DFT results

antimony (Sb), (101̄1)-oriented slab, thickness ≈ 11 Å, As substituted for the outermost Sb by RPBE (remark: doubtful: a label or description may not fit the structure that was computed) → work function 4.74 eV